Computed values

- the gas-phase dissociation BMeBr⁺ → BMe + Br⁺: ωB97M-V//ωB97X-D3(BJ) (remark: not checked against measurements) reaction energy for dissociation at 0 K 8.34 eV